C diffusion along the Σ17 (530)[001] symmetric tilt grain boundary in bcc Mo; PBEsol (remark: the same calculation in r2SCAN missed its lab check); E_seg relative to the most stable bulk Mo site (negative = bound) -2.22 eV